Gd7Pd3 [P63mc]; r²SCAN; plasma frequency ωp: 1.47 eV; rms band velocity at the Fermi level: 2.00 ×10⁵ m/s; interconnect figure of merit ρλ: 51.4 ×10⁻¹⁶ Ω m²; lowest plasma frequency ωp: 1.29 eV; max. plasma freq.: 1.76 eV; ρ0λ along the best axis: 35.1 ×10⁻¹⁶ Ω m²
Ag2Al3Ca2 [C2/m]; r²SCAN; plasma frequency ωp: 4.56 eV; rms band velocity at the Fermi level: 6.44 ×10⁵ m/s; interconnect figure of merit ρλ: 16.7 ×10⁻¹⁶ Ω m²; lowest plasma frequency ωp: 4.29 eV; max. plasma freq.: 4.84 eV; ρ0λ along the best axis: 15.0 ×10⁻¹⁶ Ω m²